crystal & space group & method & ε$_{∞}$ (r2SCAN) & experimental value \\
\hline
ThAgPO & R-3m & r²SCAN & 9.59 & - \\
chalcopyrite CdSiAs$_{2}$ & I-42d & r²SCAN & 11.39 & electronic permittivity = 11.6 (in the basal plane) \\